| formula | space group | system | functional | result |
|---|---|---|---|---|
| cubic SrTiO3 | Pm-3m | +2% biaxial strain in the (111) plane, other dimensions held | PBE | avg. NN distance r$_{NN}$ 2.159 Å; shortest center-to-vertex distance in the Ti coordination polyhedron 1.997 Å; longest Ti–neighbour distance in the first coordination sphere 1.997 Å |
| ordered GaP$_{0.8}$Sb$_{0.2}$ | I$\bar{4}$, #82 | on the lattice of In5P4Sb | PBEsol | avg. NN distance r$_{NN}$ 2.559 Å; mean Ga-site bond distance (CN = 4) 2.601 Å |